Simulation summary

With DFT (PBEsol), we obtain for F6GaY (space group Fm-3m) ((001) biaxial strain, ε_∥ = +2%, ε_⊥ = 0) a lowest optical-branch frequency at the BZ center (negative for an imaginary mode) of 58.37 cm⁻¹, an ε_∞ (isotropic average) of 2.067, a static refractive index n(0) averaged over directions of 1.438 and a birefringence Δn (n_e − n_o) of -0.004. Calculations on CuGaHg2S2Te2 (space group C2) with DFT (PBEsol) yield a G_VRH of 20.15 GPa, an E_VRH of 54.04 GPa, a highest zone-center phonon frequency of the computed cell of 307.7 cm⁻¹, an energy relative to the composition-weighted average of CuHg2GaTe4 and CuHg2GaS4 in their I-42m forms of 18.70 meV/atom, a Poisson's ratio (Voigt–Reuss–Hill average) of 0.341 and a polycrystalline longitudinal sound velocity of 3.481 km s⁻¹.